Simulation summary

r2SCAN+D3(BJ) gives the (11-20) surface of HfNbWC3 (P3m1) (7.9 Å film) an electronic density of states near the Fermi level (within about 0.2 eV) of 0.322 states/eV per atom.

BEEF-vdW predicts that a (101)-oriented film of B2Co2Gd (thickness: approx. 10 Å) has an electronic density of states near the Fermi level (within about 0.2 eV) of 0.511 states/eV per atom, a spin polarization P close to the Fermi level of 4.71 % and a highest spin magnetic moment among all atomic sites of 6.790 μ_B.

r2SCAN+D3(BJ) predicts that a sheet of Sc3CF3 (R-3) (2 layers) has an electronic density of states near the Fermi level (within about 0.2 eV) of 0.429 states/eV per atom.

DFT-r2SCAN gives a (100) film of NbPd8 (about 8 Å thick ({110} on the underlying cubic axes), with Pt for the outermost Pd) an electronic density of states near the Fermi level (within about 0.2 eV) of 1.178 states/eV per atom.

DFT-r2SCAN gives a (110) slab of AuMg4Pd5 (P4/mmm, No. 123) (film thickness 6.8 Å) an electronic density of states near the Fermi level (within about 0.2 eV) of 0.306 states/eV per atom.

DFT-r2SCAN predicts that a (001) slab of CoRh8 (I4/mmm, No. 139) (film thickness 3.7 Å) (remark: not the ground state) has an electronic density of states near the Fermi level (within about 0.2 eV) of 1.311 states/eV per atom, a spin polarization P close to the Fermi level of -15.80 % and a highest spin magnetic moment among all atomic sites of 2.244 μ_B.

DFT-PBEsol predicts that the (010) surface of Fe5NiAl6 (Cmmm) (12.1 Å film) has an electronic density of states near the Fermi level (within about 0.2 eV) of 0.940 states/eV per atom, a spin polarization P close to the Fermi level of -22.04 % and a highest spin magnetic moment among all atomic sites of 1.926 μ_B.

DFT-PBEsol gives a (10-11) slab of AuPd2Sn4 (R-3m, No. 166) (film thickness 7.5 Å) an electronic density of states near the Fermi level (within about 0.2 eV) of 0.382 states/eV per atom.